Computed values

cubic K5Ba3Bi4Zr4O24 (P-43m), neutral O vacancy (V_O) by r2SCAN meta-GGA => net moment change per monovacancy (ΔM_vac) 0.00 μ_B
triclinic MgTiGe3O9 (P-1), neutral O vacancy (V_O) by r2SCAN meta-GGA => net moment change per monovacancy (ΔM_vac) 0.00 μ_B
Hf6PdZn (Pm-3), neutral Zn vacancy by r²SCAN+rVV10 => net moment change per monovacancy (ΔM_vac) 0.00 μ_B
triclinic hafnium oxide (Hf12O23) (P1), neutral Hf vacancy (V_Hf) by r2SCAN meta-GGA => net moment change per monovacancy (ΔM_vac) 0.00 μ_B
monoclinic Ca9Ge2S8 (P2), neutral S vacancy (V_S) by r2SCAN meta-GGA => net moment change per monovacancy (ΔM_vac) 0.00 μ_B
triclinic WAs2O7 (P1), neutral O vacancy (V_O) by r²SCAN+U => net moment change per monovacancy (ΔM_vac) 0.00 μ_B
triclinic Hf2ON2 (P1), neutral Hf vacancy (V_Hf) by r2SCAN meta-GGA => net moment change per monovacancy (ΔM_vac) 0.00 μ_B
Mo6Ru3PtN2 (R32), neutral N vacancy by r2SCAN meta-GGA => net moment change per monovacancy (ΔM_vac) 0.00 μ_B
tetragonal lithium titanium nitride (Li2TiN2) (I41/acd), neutral N vacancy (V_N) by r2SCAN meta-GGA => net moment change per monovacancy (ΔM_vac) 1 μ_B
AgHgCd2InTeS4 (P1), neutral Ag vacancy by r²SCAN+rVV10 => net moment change per monovacancy (ΔM_vac) 0.00 μ_B
tetragonal Ti6Ni17Ge4Si3 (I4mm), neutral Ni vacancy (V_Ni) by DFT (PBEsol) => net moment change per monovacancy (ΔM_vac) 0.00 μ_B
trigonal Li4CaLaSbTe2Se (P3m1), neutral Se vacancy (V_Se) by r²SCAN+rVV10 => net moment change per monovacancy (ΔM_vac) 0.00 μ_B